First-principles data

Task: estimate the r2SCAN result for CaRhO₃ (space group Cmcm, no. 63).
Answer: mass density 5.72 g/cm^3, ΔE vs. competing phases -24 meV atom⁻¹, cohesive energy 5.13 eV/atom and density of states at the Fermi energy 0.30 per eV per atom

Q: What does r2SCAN give for BaCoF₅ (space group P2₁, no. 4)?
A: The mass density is 5.24 g/cm^3 and the cohesive energy is 4.70 eV/atom.

Task: estimate the r2SCAN+rVV10 result for CsAgTe (space group Cmcm, no. 63).
Answer: mass density 4.99 g/cm^3 and cohesive energy 2.84 eV/atom

Task: estimate the r2SCAN result for SrTe₂ (space group I4/mcm, no. 140).
Answer: mass density 5.39 g/cm^3 and cohesive energy 3.45 eV/atom

Q: What does PBE give for Pb₃SI₃Br (space group P2₁/m, no. 11)?
A: The mass density is 6.11 g/cm^3, the ΔE vs. competing phases is 18 meV atom⁻¹ and the cohesive energy is 2.83 eV/atom.

Task: estimate the r2SCAN result for Sr₃ScAlP₄ (space group C2, no. 5).
Answer: mass density 3.21 g/cm^3, ΔE vs. competing phases 51 meV atom⁻¹ and cohesive energy 4.25 eV/atom

Q: What does PBE give for SnF₃ (space group Imma, no. 74)?
A: The mass density is 2.69 g/cm^3, the ΔE vs. competing phases is 67 meV atom⁻¹ and the cohesive energy is 4.01 eV/atom.

Task: estimate the r2SCAN result for KMnH₃ (space group Cmcm, no. 63).
Answer: mass density 1.90 g/cm^3, ΔE vs. competing phases 45 meV atom⁻¹ and cohesive energy 2.37 eV/atom

Q: What does r2SCAN+U give for Li9Fe5O14 (space group P-1)?
A: The mass density is 3.93 g/cm^3 and the ΔE vs. competing phases is 10 meV atom⁻¹.

Q: What does r2SCAN give for Na₄HgTl (space group Fmmm, no. 69)?
A: The mass density is 4.80 g/cm^3, the ΔE vs. competing phases is 30 meV atom⁻¹, the cohesive energy is 1.28 eV/atom and the density of states at the Fermi energy is 0.43 per eV per atom.

Task: estimate the PBE0 result for MgThF₆ (space group Fm-3m, no. 225).
Answer: mass density 4.09 g/cm^3

Task: estimate the r2SCAN result for BeMnF4 (space group Cmcm).
Answer: mass density 3.27 g/cm^3 and cohesive energy 4.93 eV/atom

Q: What does PBE give for magnesium aluminate spinel?
A: The mass density is 3.47 g/cm^3, the ΔE vs. competing phases is -45 meV atom⁻¹ and the cohesive energy is 5.93 eV/atom.
In the lab, it shows a density of 3.55 g/cm³ (spinel, given as specific gravity) and a cohesive energy of 6.101 eV per atom.

Task: estimate the PBE result for NbSeCl₃ (space group P2/c, no. 13).
Answer: mass density 3.02 g/cm^3, ΔE vs. competing phases -4 meV atom⁻¹ and cohesive energy 3.96 eV/atom

Task: estimate the PBE result for cubic perovskite BaMoO₃.
Answer: mass density 6.98 g/cm^3, ΔE vs. competing phases 20 meV atom⁻¹, cohesive energy 5.90 eV/atom and density of states at the Fermi energy 0.43 per eV per atom
Measurements on it find a density of 7.08 g/cm³ (cubic perovskite, theoretical density).

Q: What does r2SCAN+rVV10 give for Al3SbSe4 (space group P21/m)?
A: The mass density is 4.03 g/cm^3, the ΔE vs. competing phases is 38 meV atom⁻¹ and the cohesive energy is 3.92 eV/atom.